DFT results

Task: estimate the HISS result for Ga₄Al₃N₇ in Cm.
Answer: theoretical widest gap near the Fermi level 5.037 eV and theoretical gap between filled and empty levels 5.037 eV

Task: estimate the PET-OMat-S (machine-learned potential) result for Sc₂TaC₂ in C2/c.
Answer: volume 14.8 Å³/atom

Task: estimate the DFT-PBEsol result for the (110) surface of VTc in Pm-3m (8.5 Å film).
Answer: density of states within about 0.2 eV of the Fermi level 0.922 states/eV per atom

Task: estimate the PET-OMAD-S+D3(BJ) (machine-learned potential) result for the point defect Pt_Zn in stannite CZGS (substituted fraction x = 1/4).
Answer: substitution energy 2.13 eV

Q: What does hybrid DFT (HSE06) give for Ag₂SnS₂Se (100) in Cmc2₁ (6.1 Å slab)?
A: The surface energy is 0.14 J/m2.

Task: estimate the PET-OMat-S (machine-learned potential) result for TaV₄Si in Cmmm.
Answer: transverse speed of sound in a polycrystal 2.262 km/s and elastic Debye temperature 314.8 K

Q: What does DFT (LDA) give for Y₃PSb₂ in I4/mmm (remark: doubtful: it includes the strain energy of another functional's geometry)?
A: The formation energy is -1.34 eV/atom.

Task: estimate the rev-vdW-DF2 result for the point defect W_Bi in La₈Bi₃Te₄Se in R3̄m (substituted fraction x = 1/6) (remark: doubtful: it includes the strain energy of another functional's geometry).
Answer: substitution energy 5.03 eV